Computed values

At the GGA-PBEsol level, Mn3AgZn2 in Cmmm shows a formation enthalpy of 0.25 eV/atom. According to revPBE, ordered Hf₀.₇₅Ti₀.₂₅O₂ in #121 has a formation enthalpy of -3.34 eV/atom. At the DFT-LDA level, rock-salt zinc selenide shows a formation enthalpy of -0.40 eV/atom. Experimentally, ZnSe (stilleite, F-43m) has a formation enthalpy of -39.1 kcal/mol, or -0.848 eV/atom (298 K). At the MACE-MPA-0+D3(BJ) (machine-learned potential) level, Sc5GaN6 in P-6m2 shows a formation enthalpy of -1.69 eV/atom. At the GGA-PBEsol level, Rb₄PtPdC₄ in #164 shows a formation enthalpy of 0.02 eV/atom. According to PET-OMAD-S (machine-learned potential), Ta₄WNbC₆ in #156 has a formation enthalpy of -0.53 eV/atom. At the PET-MAD-S 1.6 (machine-learned potential) level, Al₅InN₆ in #123 shows a formation enthalpy of -1.10 eV/atom. According to PET-MAD-S 1.6 (machine-learned potential), Sn₆S₃Se₂Te in #123 has a formation enthalpy of -0.36 eV/atom. At the PET-OMat-S (machine-learned potential) level, Y₆ScInN₈ in #166 shows a formation enthalpy of -1.54 eV/atom. At the GGA-PBE level, Nb₂Mo₂Se₃Te₅ in #156 (remark: doubtful: it includes the strain energy of another functional's geometry) shows a formation enthalpy of -0.45 eV/atom. At the SevenNet-l3i5 (machine-learned potential) level, Ta₂Nb₄Se₁₅ in #8 shows a formation enthalpy of -0.50 eV/atom. According to GGA-PBEsol, Cu2PtNiAl4 in P4/mmm has a formation enthalpy of -0.52 eV/atom. According to GGA-PBEsol, LaYTa₂O₈ in #5 has a formation enthalpy of -3.30 eV/atom. At the DFT-LDA level, Tl3Cl2I in P-6m2 (remark: doubtful: it includes the strain energy of another functional's geometry) shows a formation enthalpy of -0.93 eV/atom. According to PBE+D4, rock-salt indium nitride in #225 has a formation enthalpy of 0.13 eV/atom. In the lab, InN (P63mc) shows a formation enthalpy of -4.8 kcal/mol (298 K). According to vdW-DF2, ordered Mg₀.₅Hg₀.₅Se in #156 has a formation enthalpy of -0.83 eV/atom. According to rev-vdW-DF2, Zr₃Ta₃C₄Ge₂ in #156 has a formation enthalpy of -0.04 eV/atom. According to r2SCAN+rVV10, Sc2V2PtCu in P4/mmm (remark: doubtful: it includes the strain energy of another functional's geometry) has a formation enthalpy of -0.13 eV/atom. At the PET-OMat-S (machine-learned potential) level, TaW₃Si₈ in #71 shows a formation enthalpy of -0.34 eV/atom. According to GGA-PBE, ordered Ga₀.₂₅Sc₀.₇₅N in #123 has a formation enthalpy of -1.40 eV/atom. According to SevenNet-0 (machine-learned potential), K₅AuCSe in #160 has a formation enthalpy of -0.10 eV/atom. According to r2SCAN meta-GGA, SnZnO₂ in #156 has a formation enthalpy of -1.23 eV/atom. At the LAK level, ordered Cd₀.₆₂₅Zn₀.₃₇₅Te in #8 (remark: doubtful: it includes the strain energy of another functional's geometry) shows a formation enthalpy of -0.60 eV/atom. According to MACE-MPA-0 (machine-learned potential), ordered Ge₀.₅Si₀.₅O₂ in #5 (C2 order with 38% unlike pairs) has a formation enthalpy of -2.39 eV/atom.